DFT results

| Formula | Case | Theory | Remark | Formed Ta-O bond length in the final state (FS) [Å] |
|---|---|---|---|---|
| amorphous HfO2 with 6.7 OH per nm² | reaction O-H* + TaCl5 → O-TaCl4* + HCl (first ligand exchange), 1.19 nm² cell | r2SCAN+rVV10 | one patch of a glass that a learned potential made | 1.83 |